First-principles data

Compound & Space group & System & Theory & Remark & Result \\
\hline
alpha-Al2O3 & R-3c & Re on Al's site, charge +2, spin 1, about C1 symmetry & r²SCAN on HSE06 geometries & - & sum of Al atomic spin populations 0.05 electrons; sum of O atomic spin populations 0.52 electrons; sum of Re atomic spin populations 1.43 electrons \\
wurtzite AlN & P63mc & C_{N}-Li_{Al} complex, spin-1/2 center with charge 0, near-Cs symmetry & HSE06 & this charge is never the stable one & sum of Al atomic spin populations 0.15 electrons; sum of C atomic spin populations 0.59 electrons; sum of Li atomic spin populations 0.00 electrons; sum of N atomic spin populations 0.26 electrons \\